Simulation summary

a-Si3N4 surface bearing 4.3 NH2 groups and 4.3 NH groups per nm², reaction N-H* + LaCp3 → N-La(C5H5)2* + CpH (LaCp3 = tris(cyclopentadienyl)lanthanum), 1.16 nm² cell, gas at 10 Pa by transition-state theory on HSE06-D3(BJ)//r2SCAN+rVV10 (remark: r2SCAN+rVV10 missed its lab check on sticking probabilities; crowded by its periodic images; its edge-sharing tetrahedra may be unusually reactive; one patch of a glass that a learned potential made; the slab has a lower form) → log10 of the net rate per site in s⁻¹, ignoring competing reactions (150 °C) 3.0, log10 of the net rate per site in s⁻¹, ignoring competing reactions (250 °C) 4.0, log10 of the net rate per site in s⁻¹, ignoring competing reactions (350 °C) 4.0, log10 of the net rate per site in s⁻¹, ignoring competing reactions (450 °C) 3.6